Calculated properties

According to HISS, VRh (Cmmm) (+4.5% biaxial strain in the (100) plane) has a lowest ω_opt(Γ) (< 0 if imaginary) of 108.8 cm-1.
According to MACE-MPA-0 (machine-learned potential), Bi12SnO20 (I23) (-3.6% uniaxial strain along [111], other dimensions held) has an energy relative to the unstrained structure of 5.548 meV per atom and a σ (uniaxial, tension positive) of -3.006 GPa.